First-principles data

At the HSE06 level, a Ga vacancy with added H near the interface of amorphous Al2O3 on amorphous InGaZnO4 (d_int = 2.2 Å (in a-InGaZnO4, from interface #1)) (remark: one site in one model; an unsure charge correction; the passivant doesn't stay bonded at the defect; includes a wider rearrangement of the stack; its depth differs with its charge; not checked against measurements) shows a detachment energy of hydrogen as a free atom, with the charge state staying at -1 of 3.84 eV, a detachment energy of hydrogen as a free atom, with the charge state staying at -2 of 4.75 eV and a binding energy of H relative to a free H atom (positive if bound), Fermi level at the CBM of amorphous InGaZnO4 of 3.66 eV.

At the HSE06 level, substitutional nitrogen (N_O) with additional hydrogen near the a-HfO2/a-InGaZn4O7 heterointerface (d_int = 2.7 Å (in a-InGaZn4O7, from interface #1)) (remark: one site in one model; the passivant doesn't stay bonded at the defect; not checked against measurements) shows a detachment energy of hydrogen as a free atom, with the charge state staying at +1 of 3.64 eV.

According to r²SCAN, a Ga vacancy with added H near the interface of amorphous HfO2 on amorphous InGa3Zn2O8 (d_int = 3.0 Å (in a-InGa3Zn2O8, from interface #1)) (remark: one site in one model; the defect moves or rebonds away from this site; includes a wider rearrangement of the stack; the passivant doesn't stay bonded at the defect; not checked against measurements) has a detachment energy of hydrogen as a free atom, with the charge state staying at +2 of 4.41 eV.

According to HISS, oxygen-vacancy–hydrogen complex near the amorphous SiO2/amorphous InGaZnO4 interface (model no. 2) (d_int = 6.6 Å (in a-InGaZnO4, from interface #1)) (remark: one site in one model; the passivant doesn't stay bonded at the defect; includes a wider rearrangement of the stack; its depth differs with its charge; not checked against measurements) has a binding energy of H relative to a free H atom (positive if bound), Fermi level at the CBM of amorphous InGaZnO4 of 2.84 eV.

At the HSE06 level, substitutional tin (Sn_Ga) with additional hydrogen near the a-Al2O3/a-InGa3Zn2O8 heterointerface (d_int = 0.7 Å (in a-InGa3Zn2O8, from interface #1)) (remark: one site in one model; an unsure charge correction; not checked against measurements) shows a binding energy with respect to atomic H (positive = exothermic binding) at EF = EV of amorphous InGa3Zn2O8 of 5.81 eV and an Eb(H) at EF = midgap of a-InGa3Zn2O8 (vs. free H atom, Eb > 0 means bound) of 4.38 eV.

At the r²SCAN level, an N dangling bond (backed by two Ga and one Al) with added H near the interface of Al2O3 on Al0.25Ga0.75N(0001) (1.3 Å into the Al0.25Ga0.75N from interface 2, the N face, (000-1), of Al0.25Ga0.75N against Al2O3) (remark: one site in one model; a lower structure may be missing; not checked against measurements) shows a detachment energy of hydrogen as a free atom, with the charge state staying at 0 of 4.76 eV, a binding energy of H in the p-type limit (EF at the Al0.25Ga0.75N VBM, free-atom reference, positive if bound) of 4.76 eV, an E_bind(H) (isolated-atom reference, exothermic positive, EF at midgap of Al0.25Ga0.75N) of 4.35 eV and a H binding energy Eb (free-atom reference, positive if bound, EF at the Al0.25Ga0.75N CBM) of 2.91 eV.

According to HISS, substitutional Fe at the In site with added H near the interface between amorphous Al2O3 and bixbyite In2O3(001) (3.7 Å away from interface 1, within the bixbyite In2O3) (remark: one site in one model; not checked against measurements) has a detachment energy of hydrogen as a free atom, with the charge state staying at +1 of 5.13 eV, a detachment energy of hydrogen as a free atom, with the charge state staying at 0 of 2.78 eV, an E_bind referenced to a free H atom (Fermi energy at the VBM of bixbyite-phase In2O3, positive if favorable) of 5.13 eV, an Eb vs. free H atom (EF = Ev + Eg/2 in bixbyite In2O3, > 0 if bound) of 3.94 eV and an Eb vs. free H atom (EF = Ec of bixbyite In2O3, > 0 if bound) of 2.78 eV.

According to HSE06, an O dangling bond (backed by one Si) with added H near the interface of SiO2 on Si(001) (model 4) (d_int = 7.4 Å (in a-SiO2, from interface #1)) (remark: one site in one model; a lower structure may be missing; this method missed its lab check) has a detachment energy of hydrogen as a free atom, with the charge state staying at 0 of 5.53 eV, a H detachment energy to a free atom (electron chemical potential at the Si valence band top, positive if bound) of 5.53 eV, a binding energy Eb with respect to a free H atom (EF at Si mid-gap, Eb > 0 if bound) of 4.98 eV and a binding energy Eb with respect to a free H atom (EF at the Si CBM, Eb > 0 if bound) of 4.42 eV.

At the HISS level, an O dangling bond (backed by one Ge) with added H near the interface of GeO2 on Ge(001) (model 2) (d_int = 4.3 Å (in a-GeO2, from interface #2)) (remark: one site in one model; a lower structure may be missing; includes a wider rearrangement of the stack; not checked against measurements) shows a detachment energy of hydrogen as a free atom, with the charge state staying at 0 of 5.48 eV, a H detachment energy to a free atom (electron chemical potential at the Ge valence band top, positive if bound) of 4.72 eV, a binding energy Eb with respect to a free H atom (EF at Ge mid-gap, Eb > 0 if bound) of 4.26 eV and a binding energy Eb with respect to a free H atom (EF at the Ge CBM, Eb > 0 if bound) of 3.79 eV.

At the HSE06+D3(BJ) level, the oxygen dangling bond (two aluminum neighbors) with added hydrogen close to the interface of amorphous Al2O3 on single-layer MoS2 (d_int = 0.9 Å (in a-Al2O3, from interface #2)) (remark: one site in one model; a lower structure may be missing; not checked against measurements) shows a binding energy (positive if bound) relative to a free H atom (Fermi level at the VBM of monolayer MoS2) of 4.84 eV, a binding energy (positive if bound) relative to a free H atom (Fermi level at mid-gap of monolayer MoS2) of 3.78 eV and a binding energy (positive if bound) relative to a free H atom (Fermi level at the CBM of monolayer MoS2) of 2.72 eV.

At the HSE06 level, a Si dangling bond (backed by three Si, a centre of the Pb family) with added H near the interface of (001) silicon with a Si4O5N2 overlayer (located in Si, interface 1 at a distance of 0.9 Å) (remark: one site in one model; a lower structure may be missing; this method missed its lab check) shows a detachment energy of hydrogen as a free atom, with the charge state staying at 0 of 3.19 eV, a H detachment energy to a free atom (electron chemical potential at the Si valence band top, positive if bound) of 3.19 eV, a binding energy Eb with respect to a free H atom (EF at Si mid-gap, Eb > 0 if bound) of 3.19 eV and a binding energy Eb with respect to a free H atom (EF at the Si CBM, Eb > 0 if bound) of 3.15 eV.

According to r²SCAN, O vacancy with added H near the amorphous Al2O3/amorphous In3GaZn2O8 interface (d_int = 1.3 Å (in a-In3GaZn2O8, from interface #1)) (remark: one site in one model; a nearby site is lower; a lower state of another sort isn't counted; a lower structure may be missing; the passivant doesn't stay bonded at the defect; includes a wider rearrangement of the stack; not checked against measurements) has a binding energy with respect to atomic H (positive = exothermic binding) at EF = EV of amorphous In3GaZn2O8 of 4.89 eV, an Eb(H) at EF = midgap of a-In3GaZn2O8 (vs. free H atom, Eb > 0 means bound) of 4.30 eV and a binding energy of H relative to a free H atom (positive if bound), Fermi level at the CBM of amorphous In3GaZn2O8 of 3.71 eV.

According to r²SCAN, O vacancy with added H near the amorphous HfO2/amorphous In2O3 interface (d_int = 2.0 Å (in a-HfO2, from interface #1)) (remark: one site in one model; a lower structure may be missing; the passivant doesn't stay bonded at the defect; not checked against measurements) has a binding energy with respect to atomic H (positive = exothermic binding) at EF = EV of amorphous In2O3 of 5.03 eV, an Eb(H) at EF = midgap of a-In2O3 (vs. free H atom, Eb > 0 means bound) of 4.47 eV and a binding energy of H relative to a free H atom (positive if bound), Fermi level at the CBM of amorphous In2O3 of 3.91 eV.

According to HISS, a Ga dangling bond (backed by three N) with added H near the interface of SiO2 on the polar faces of Al0.25Ga0.75N (0.5 Å into Al0.25Ga0.75N from its metal-face (0001) plane, which forms interface 1 with SiO2) (remark: one site in one model; a lower structure may be missing; a nearby site is lower; a lower state of another sort isn't counted; not checked against measurements) has a detachment energy of hydrogen as a free atom, with the charge state staying at +1 of 1.12 eV.

At the r²SCAN level, substitutional tungsten (W_In) with additional hydrogen near the a-HfO2/a-In3GaZn2O8 heterointerface (d_int = 1.3 Å (in a-In3GaZn2O8, from interface #1)) (remark: one site in one model; includes a wider rearrangement of the stack; its depth differs with its charge; not checked against measurements) shows a binding energy with respect to atomic H (positive = exothermic binding) at EF = EV of amorphous In3GaZn2O8 of 4.18 eV, an Eb(H) at EF = midgap of a-In3GaZn2O8 (vs. free H atom, Eb > 0 means bound) of 3.59 eV and a binding energy of H relative to a free H atom (positive if bound), Fermi level at the CBM of amorphous In3GaZn2O8 of 3.00 eV.

At the HSE06 level, an N dangling bond (backed by two Si) with added H near the interface of SiO2 on Si3N4 (d_int = 2.9 Å (in a-Si3N4, from interface #2)) (remark: one site in one model; a lower structure may be missing; not checked against measurements) shows a detachment energy of hydrogen as a free atom, with the charge state staying at 0 of 4.87 eV, a binding energy with respect to atomic H (positive = exothermic binding) at EF = EV of amorphous Si3N4 of 4.87 eV, an Eb(H) at EF = midgap of a-Si3N4 (vs. free H atom, Eb > 0 means bound) of 3.99 eV and a binding energy of H relative to a free H atom (positive if bound), Fermi level at the CBM of amorphous Si3N4 of 1.77 eV.